ZnCuY (P31m, No. 157), Cd on the Zn site, 1 of 9 replaced; r2SCAN; lattice parameter a 7.076 Å; lattice parameter c 3.906 Å; avg. dopant–NN distance (12 neighbors) 3.008 Å; relative change in mean atomic volume 1.334 %
NiSc (Pm-3m, No. 221); LDA; electronic DOS in a window of about ±0.2 eV centered on the Fermi energy 0.633 states/eV per atom; average Fermi velocity 6.116 10⁵ m/s
NiCl2 (nickelous chloride) (P6_3mc, No. 186); PBEsol+DMFT; largest paramagnetic-state d-shell local moment at long times 1.871 Bohr magnetons; instantaneous d-shell moment (maximum over sites) 1.904 Bohr magnetons
Ag3AsSe4 (Pmn21), (100) surface, 4.0 Å film; HLE17; ionization energy 6.45 eV